Computed values

HfZrO4 in Pc, Sr on Hf's site, polar orthorhombic phase, Hf and Zr in alternate (001) planes, charge -1, spin 1/2, about C1 symmetry, nucleus: Zr with 7 O at 2.03 to 2.29 Å, 4.01 Å from the atom with the most spin
functional: DD-PBE0 on HSE06 geometries
remark: this charge is never the stable one
⁹¹Zr quadrupole coupling constant CQ: 23.8 MHz
spin density integrated over the atom's Voronoi cell: 0.009 electrons

YAG (Y₃Al₅O₁₂) in No. 230, Fe atom occupying an Al lattice site (Fe_Al), on the 24d site with 4 O neighbours at a mean 1.77 Å
functional: HSE06
remark: less sure for a partly filled d or f shell; the host's gap may be too narrow; this method missed its lab check
E(+2/+1) - E_VBM: 0.41 eV
E_CBM - E(+2/+1): 5.87 eV
E(+1/0) - E_VBM: 0.97 eV
E_CBM - E(+1/0): 5.32 eV
E(0/-1) - E_VBM: 4.18 eV
E_CBM - E(0/-1): 2.11 eV

GaEt3 adsorbed on fluorinated β-Ga2O3(010), with 2.9 terminal F and 8.7 bridging F per nm², coverage 0.73 per nm², intact
functional: RPBE-D3//r2SCAN+rVV10
remark: not checked against measurements; the surface is metastable, as it has a lower form; at best metastable, as a reacted form is lower in r2SCAN+rVV10
electronic adsorption energy ΔE_ads, exothermic negative: -0.81 eV

free-standing Hf₀.₅Zr₀.₅O₂ slab (parent phase: polar orthorhombic Pca21, orientation: (111), cation layers: 6), polar axis c, Hf and Zr in alternate planes, with 1 × (OH⁻ added on the positive face and H⁺ added on the negative face), doped with 1 Si for Hf per 45 Å² cell, dopants in the outermost cation layer at the polarization's negative face
functional: r2SCAN+rVV10
remark: not checked against measurements; includes a lasting rearrangement of the host; sensitive to the arrangement of H
Δ[E_vac(+P face) − E_vac(−P face)] on doping: -0.89 eV

SiClF₃* → SiClF₂* + F* on the Mo/Si-terminated (110) surface of tetragonal MoSi₂
functional: harmonic transition-state theory on RPBE//rev-vdW-DF2
remark: DFT didn't follow the whole path
log10 kb (s⁻¹ per site, unit coverages) at 300 °C: 1.8
log10 γ at 300 °C, γ = reaction probability per gas-surface collision: -12.3

alpha-cristobalite SiO₂ (101) surface carrying 4.9 × 10¹⁴ single silanols/cm², gain peak (mostly the symmetric C-H stretch of CH3 bonded to In) in the infrared difference spectrum (after less before, reacting groups only, field normal to the surface, 20 cm-1 line width) of the step O-SiMe3* + InMe3 → O-InMe2* + SiMe4 (earlier: SiMe3(NMe2) binds at O-H and loses NMe2 as HNMe2), 1.6 nm² cell
functional: r2SCAN+rVV10
remark: such values missed their lab check in r2SCAN+rVV10; the product may have lower forms
harmonic wavenumber: 3032 cm-1

galena (PbS), H in an interstitial position (Hᵢ)
functional: r2SCAN+rVV10 with HSE06 band edges
remark: spin-orbit coupling matters here, and is left out; this method missed its lab check
E(+1/-1) - E_VBM: 0.67 eV
E_CBM - E(+1/-1): 0.13 eV

BCl₃ adsorbed on As-S dimer-terminated GaAs(100)-(2×2), coverage 0.78 per nm², intact
functional: RPBE-D3//r2SCAN+rVV10
remark: not checked against measurements
electronic adsorption energy ΔE_ads, exothermic negative: -0.52 eV